First-principles data

Within HISS, interstitial H near the interface of amorphous SiO2 on amorphous InGaZnO4 (0.3 Å into the amorphous SiO2 from interface 2, bonded to 1 O at charge +1, bonded to 1 In + 1 Zn at charge -1) (remark: one site in one model; one charge is only metastable; the H stays a proton, with its electrons on the stack's own atoms; a charge may be bound only by the small cell; its depth differs with its charge; the same calculation in HSE06 missed its lab check) is found to have an ε(+1/0) − E_VBM, a-InGaZnO4 of 4.14 eV.